DFT results

compound	symmetry	system	method	result
TiAlLaBaO₆	P4₂/mmc	-	r2SCAN	magnetic moment 0.00 μB/atom
MgLiNaSiTe₄	I-4	-	HSE06	formation energy per atom -0.75 eV per atom
Nb₂Ti₃O₁₀	P4₂/mnm	-	r2SCAN+U	cell volume per atom 11.2 A^3/atom
(112) InIrRuHf surface	P4₂/mmc	-	r2SCAN	vacuum work function 4.41 eV
Hg₄MgSeS₄	P2₁	-	r2SCAN+rVV10	hydrogenic donor binding energy 4.3 meV; donor Bohr radius 105.0 Å; effective static dielectric constant seen by a point charge 16.0
Ti₉Hf₆KRbC₁₂O₆	P-31m	-	r2SCAN	cell volume per atom 12.3 A^3/atom
NbKO₂	P6₃/mmc	-	HSE06	calculated minimum direct band gap 2.27 eV; bandgap calculated with spin–orbit coupling (SOC) 1.83 eV
AgBa₈Na₇Te₈F₈	P-42m	-	r2SCAN+rVV10	ρ_calc 4.94 g/cc; cohesive energy E_c 4.24 eV per atom
HfSc₂O₅	Cmc2₁	-	r2SCAN	static dielectric constant κ 12.6
Ni2Cu4Zn5Ga2	R-3m	-	r2SCAN	compression modulus 136 GPa
LuSeI	Pmmn	As_{Se} center	the study of a defect in HSE06 (with r2SCAN+rVV10's lattice and size correction)	E_C − E_D (HSE06) 2.57 eV; defect acceptor ionization energy E_A − E_V calculated with HSE06 0.98 eV; HSE06 depth of the defect's deepest level from the nearer band edge 0.98 eV
Pa₃TlO₈	R-3m	-	r2SCAN+rVV10, harmonic	r2SCAN frequency of the lowest optical mode at Γ (negative values denote imaginary frequencies) 36 cm⁻¹; highest Γ-point phonon frequency without LO-TO splitting (r2SCAN) 798 cm⁻¹; lowest r2SCAN vibrational frequency among modes that double the unit cell (negative for an imaginary mode) 22 cm⁻¹; largest imaginary phonon frequency (r2SCAN, given as negative, 0 if none) 0 cm⁻¹; r²SCAN maximum phonon frequency ω_max 799 cm⁻¹; centre of gravity of the r²SCAN vibrational density of states 296 cm⁻¹